Calculated properties

| Compound | Case | Functional | Remark | Result |
|---|---|---|---|---|
| P monomer on Pd(111) | - | transition-state theory on PBEsol | the same calculation in r2SCAN+rVV10 missed its lab check on barriers | hopping rate per path in the easiest direction at 25 °C 7.4e+07 s⁻¹; hopping rate per path in the easiest direction at 100 °C 7.2e+08 s⁻¹; hopping rate per path in the easiest direction at 250 °C 9.6e+09 s⁻¹; hopping rate per path in the easiest direction at 400 °C 4.1e+10 s⁻¹ |
| AlN(10-10), with one OH on each top Al and one H on each top N | surface O atom (bonded to H and Al, and to Hf of the adsorbate; donating an H bond to O; 0.1 Å above the adsorbate-free surface's top heavy atom) beside intact adsorbed Hf(NMe2)4, coverage 1.08 per nm² | HSE06 ΔSCF on r2SCAN+rVV10 geometries | its lab check passed, but had no case like this; the surface is metastable, as it has a lower form; at best metastable, as a reacted form is lower | E<sub>B</sub>(O 1s) (adsorbate-free surface E<sub>vac</sub> = 0, calibrated to one experimental line) 536.31 eV |
| SiO<sub>2</sub>(101) (α-cristobalite, 4.9 single silanols/nm²) | reaction O-W(NtBu)2(NMe2)* + N2H4 → O-W(NtBu)2(NHNH2)* + HNMe2 (co-reactant's ligand exchange; following O-H* + W(NtBu)2(NMe2)2 → O-W(NtBu)2(NMe2)* + HNMe2; the grafted W is bonded to one O of the surface), in-plane supercell area of 1.63 nm² | r2SCAN+rVV10 | - | saddle-point distance R(H···N) of the bond formed in the reaction 1.33 Å; saddle-point distance R(W···N) of the bond formed in the reaction 2.20 Å; TS bond length of the scissile N-H bond 1.26 Å; TS bond length of the scissile W-N bond 2.19 Å; lower bound on the imaginary frequency of the transition state 1167 1/cm |
| gas-phase ligand exchange Ir(EtCp)(cod) + AlH3 → IrH(cod) + AlH2(EtCp) | cod: 1,5-cyclooctadiene | PBE0-D3(BJ) on a saddle from the learned potential OrbMol-v2 | not checked against measurements; DFT didn't confirm this saddle | ΔE<sub>el</sub>(separated reactants → TS) for step 2 of 2 on the singlet potential energy surface -81.2 kJ mol⁻¹ |
| α-germanium selenide | point defect Bi<sub>Se</sub> | DD-RSH-CAM | may be too deep; spin-orbit coupling matters here, and is left out; a charge may not be stable; this method missed its lab check | ε(0/-1) − E<sub>v</sub> 0.43 eV; E<sub>c</sub> − ε(0/-1) 0.88 eV |
| clean NiSi(010) slab (Miller indices referred to the Pnma cell with b shortest) | surface Ni atom (bonded to 4 Si, and to O of the adsorbate; 0.1 Å above the adsorbate-free surface's top heavy atom) beside intact adsorbed Si(OEt)4, θ = 0.44 nm⁻² | r2SCAN ΔSCF on r2SCAN+rVV10 geometries | its lab check passed, but had no case like this; the thin slab distorts; the surface is metastable, as it has a lower form | XPS chemical shift of Ni 2p3/2 from the substrate component -0.84 eV; initial-state Ni 2p3/2 chemical shift referenced to the substrate signal -0.85 eV; ΔBE_final(Ni 2p3/2) vs. substrate peak 0.01 eV |
| amorphous HfO<sub>2</sub> with 6.7 OH groups/nm² | surface O atom (bonded to 2 H and Hf; donating an H bond to Cl, donating an H bond to O; 1.2 Å below the adsorbate-free surface's top heavy atom) beside intact adsorbed GaCl3, θ = 0.84 nm⁻² | r2SCAN on r2SCAN+rVV10 geometries | one small patch, and a learned potential made the glass; a bond of the surface opens | ground-state q<sub>Bader</sub>(O) -1.36 e; Bader atomic charge q(O) in the core-hole final state, hole charge counted -0.84 e |
| glassy ZrSiO<sub>4</sub> | reaction Si-O + NH3 → Si-NH2 + H-O of one molecule with one Si-O bond, single typical site, bond length 1.64 Å, target Si coordination: 4 O, leaving O coordination: 1 Si and 2 Zr, angles to the bond at O: 113°, 132° | rev-vdW-DF2 on r2SCAN+rVV10 geometries | the same calculation in r2SCAN+rVV10 missed its lab check on reaction energies; a learned potential made the glass; other bonds change too; the search is unsure in glasses with a metal | reaction energy relative to the gas-phase molecule and the pristine glass (negative = exothermic) 1.16 eV |
| heterobilayer of PtSSe over HfS<sub>2</sub>, stacked AbC AcB, with atomic planes S, Pt, Se from the bottom up in the upper layer | site order bottom to top, uppercase = anion, coherently strained layers | r2SCAN+rVV10 | not checked against measurements | highest valence-band energy minus the top-side vacuum energy, at 0.25 of the way from the Γ point to the K point -5.697 eV; proportion of the valence-band-edge state localised in layer 1 from the bottom 18 %; proportion of the valence-band-edge state localised in layer 2 from the bottom 82 %; vacuum-aligned CBM at M (top-side vacuum reference) -4.474 eV; layer 1 contribution to the CBM (layers counted from the bottom) 99 %; layer 2 contribution to the CBM (layers counted from the bottom) 1 % |
| non-crystalline In-Ga oxide of metal composition In:Ga = 1:2 | Ga atom (neighbours O at 1.80, 1.87 and 1.96 Å; nearest metal Ga at 2.86 Å; 4.01 Å from the defect) with the most spin in its sphere at an O vacancy holding one H (charge 0; as H on metal; the missing O was bonded to 2 In and 2 Ga; nearest metals Ga at 1.7 Å, Ga at 2.3 Å, In at 2.4 Å, In at 2.6 Å and Ga at 3.6 Å) | HSE06 on r2SCAN geometries | a learned potential made the glass; it may ionize in a larger cell; this form is never the stable one in HSE06 | spin-up minus spin-down s-electron count in the atomic PAW sphere 0.158 electrons; p-orbital spin population in the atom's PAW sphere 0.097 electrons; d spin density integrated over the atom's PAW sphere 0.010 electrons |
| β-Si<sub>3</sub>N<sub>4</sub>(0001) surface with 6.0 NH<sub>2</sub>/nm² and 6.0 NH/nm² | reaction N-H* + N-Ti(NMe2)3* → (N)2Ti(NMe2)2* + HNMe2 (later ligand exchange; following N-H* + Ti(NMe2)4 → N-Ti(NMe2)3* + HNMe2; the grafted Ti is bonded to one NH of the surface), in-plane supercell area of 1.50 nm² | r2SCAN+rVV10 | may be largely strain | product bond length r(Ti–N) for the newly formed bond 2.01 Å |
| fluorinated bixbyite Y2O3(111), with 9.3 F per nm² | etch step *YF3 + HF(g) → *YF3-F + H (on 1 O), where F is shared with Y (HF splitting its H-F bond), 1.94 nm² cell | HSE06-D3(BJ)//r2SCAN+rVV10 | not checked against measurements; an adsorbed atom ends beneath the surface; the surface has many forms, and lower ones may exist | ΔE<sub>min</sub> of the same dissociation, separated reactants → lowest product found, any bonding -0.62 eV |